Computed values

compound, space group, system, method, result
AlSbO4 (aluminum antimonate), Cmmm, -, HSE06 hybrid DFT, computed least direct gap 3.83 eV; computed band gap with spin-orbit coupling 3.84 eV
C14 HfAl2, -, (0001) surface plane, r2SCAN meta-GGA, adsorption energy of whole CH4 in r2SCAN -0.32 eV
Cs3AlTe3, P2_1/c, -, HSE06 hybrid DFT, computed band gap 3.07 eV
Ba(SCN)2 (barium thiocyanate), C2/c, (100) surface plane, "G0W0 from r2SCAN, with the vacuum from r2SCAN", ionisation energy by G0W0 8.38 eV; electron affinity by G0W0 1.69 eV
KPbBi, Imm2, (001) surface plane, RPBE, surface energy 0.13 J/m²
SrSnGeO5, C2/c, -, G0W0 from r2SCAN, computed band gap by G0W0 5.26 eV
CsAgZrTe3, Cmcm, (011) surface plane, r2SCAN+rVV10, work function 4.22 eV
FeW7S16, Cm, spin-paired calculation, HSE06+D3, density 7.73 g/cm³